Simulation summary

Task: estimate the r²SCAN+rVV10 result for R-3m GeSb2Te4(0001) with a P6_3/mmc Re(0001) overlayer.
Answer: minimum distance across the interface d_min 2.66 Å and interface dipole barrier 0.739 eV

Task: estimate the r²SCAN+rVV10 result for Cmcm Pd3S(001) with an I4/mmm In(001) overlayer, fit 2.
Answer: minimum distance across the interface d_min 2.65 Å

Task: estimate the r²SCAN+rVV10 result for Im-3m Na(110) on R-3m CaCN2(01-12).
Answer: minimum distance across the interface d_min 2.53 Å and interface dipole barrier 0.750 eV

Q: What does r²SCAN+rVV10 give for I-42d CuAlSe2(110) with an Im-3m Fe(110) overlayer?
A: The minimum distance across the interface d_min is 2.35 Å and the interface dipole barrier is 0.638 eV.

Task: estimate the r²SCAN+rVV10 result for P4/nmm WO3(001) with a Fm-3m Ir(100) overlayer.
Answer: minimum distance across the interface d_min 2.04 Å and interface dipole barrier -0.591 eV

Q: What does r²SCAN+rVV10 give for Pnma Sr3GeO(010) with an I4_1/amd MoB(001) overlayer?
A: The minimum distance across the interface d_min is 2.08 Å and the interface dipole barrier is 2.13 eV.

Task: estimate the r²SCAN+rVV10 result for Ibam SiS2(010) with a Fm-3m Pb(100) overlayer.
Answer: minimum distance across the interface d_min 3.55 Å and interface dipole barrier 0.0946 eV

Q: What does r²SCAN+rVV10 give for I4/mmm Bi2O2Se(101) with a R3m NiS(11-20) overlayer?
A: The minimum distance across the interface d_min is 1.93 Å.

Q: What does r²SCAN+rVV10 give for P-6m2 WN(10-10) with a P-6m2 WC(10-10) overlayer?
A: The minimum distance across the interface d_min is 2.14 Å and the ΔΦ (film relative to the substrate) is 0.428 eV.

Task: estimate the r²SCAN+rVV10 result for P3_221 SiO2(10-10) with a P6_3mc GaN(10-10) overlayer.
Answer: minimum distance across the interface d_min 1.79 Å

Q: What does r²SCAN+rVV10 give for Pnma LaRhO3(110) on Cmc21 Si2N2O(100)?
A: The minimum distance across the interface d_min is 1.62 Å.

Q: What does r²SCAN+rVV10 give for C2/c VS4(010) with a Fm-3m Al(110) overlayer?
A: The minimum distance across the interface d_min is 2.26 Å and the interface dipole barrier is -0.359 eV.

Q: What does r²SCAN+rVV10 give for P63/mmc Ti(0001) on P21 HfZrO4(001) [ferroelectric hafnia (100)], fit 3?
A: The minimum distance across the interface d_min is 1.98 Å and the interface dipole barrier is 0.617 eV.

Q: What does r²SCAN+rVV10 give for Fm-3m Au(111) on Pnma CaH2(011)?
A: The minimum distance across the interface d_min is 1.73 Å and the interface dipole barrier is 2.14 eV.

Q: What does r²SCAN+rVV10 give for Pnnm In4Se3(010) with a Pnma NiSi(001) overlayer?
A: The minimum distance across the interface d_min is 2.38 Å and the interface dipole barrier is 0.324 eV.

Q: What does r²SCAN+rVV10 give for Pnma LaAsTe(001) with a Pm-3m Sr3SnO(100) overlayer?
A: The minimum distance across the interface d_min is 2.50 Å and the interface dipole barrier is -0.651 eV.

Q: What does r²SCAN+rVV10 give for Pm-3m BaZrO3(100) with a Pm-3m YPt3(100) overlayer?
A: The minimum distance across the interface d_min is 2.62 Å and the interface dipole barrier is 0.931 eV.

Task: estimate the r²SCAN+rVV10 result for I4/mmm La2O2Te(101) with a P-6m2 WC(10-10) overlayer, fit 2.
Answer: minimum distance across the interface d_min 2.77 Å and interface dipole barrier 2.57 eV

Q: What does r²SCAN+rVV10 give for Fm-3m VN(100) on Pbam PbZrO3(001)?
A: The minimum distance across the interface d_min is 2.04 Å and the interface dipole barrier is 0.941 eV.

Task: estimate the r²SCAN+rVV10 result for I4/mmm Mn2Au(110) with a P6/mmm NbAu2(10-10) overlayer.
Answer: minimum distance across the interface d_min 2.66 Å

Q: What does r²SCAN+rVV10 give for Fd-3m Y2Ti2O7(100) with a Pm-3n Nb3Sn(100) overlayer?
A: The minimum distance across the interface d_min is 2.05 Å and the interface dipole barrier is 0.440 eV.

Q: What does r²SCAN+rVV10 give for R-3c MgCO3(10-14) with a Fm-3m Pt(111) overlayer?
A: The minimum distance across the interface d_min is 2.31 Å and the interface dipole barrier is 0.798 eV.

Task: estimate the r²SCAN+rVV10 result for R-3c Al2O3(01-12) with a Pm-3m MgPd(100) overlayer.
Answer: minimum distance across the interface d_min 2.22 Å and interface dipole barrier 0.628 eV

Q: What does r²SCAN+rVV10 give for P6_3/mmc BN(0001) with an Im-3m Ta(110) overlayer?
A: The minimum distance across the interface d_min is 2.29 Å and the interface dipole barrier is 1.53 eV.

Q: What does r²SCAN+rVV10 give for R-3m Ca2PI(0001) with a Cmcm YGe(001) overlayer?
A: The minimum distance across the interface d_min is 2.97 Å and the interface dipole barrier is -0.106 eV.

Q: What does r²SCAN+rVV10 give for Fm-3m PrN(100) with a Fm-3m Au(100) overlayer?
A: The minimum distance across the interface d_min is 2.18 Å and the interface dipole barrier is 2.26 eV.

Q: What does r²SCAN+rVV10 give for I4_1/a BaMoO4(001) with a Fm-3m Yb(100) overlayer?
A: The minimum distance across the interface d_min is 2.20 Å and the interface dipole barrier is -0.162 eV.

Q: What does r²SCAN+rVV10 give for Fm-3m Ir(100) on Pnma YScO3(100), fit 2?
A: The minimum distance across the interface d_min is 2.05 Å and the interface dipole barrier is 1.95 eV.

Task: estimate the r²SCAN+rVV10 result for Pnma GeS(001) with a Fm-3m Au(111) overlayer, fit 4.
Answer: minimum distance across the interface d_min 2.46 Å and interface dipole barrier 0.734 eV

Q: What does r²SCAN+rVV10 give for Pnnm InS(010) with a Pbcn Mo2C(010) overlayer?
A: The minimum distance across the interface d_min is 2.25 Å.

Q: What does r²SCAN+rVV10 give for Fm-3m KCl(100) with an Im-3m Na(100) overlayer?
A: The minimum distance across the interface d_min is 2.85 Å and the interface dipole barrier is 1.20 eV.

Task: estimate the r²SCAN+rVV10 result for Pm-3m TbZn(110) on C2/m SrBi2O4(100).
Answer: minimum distance across the interface d_min 2.05 Å and interface dipole barrier 1.68 eV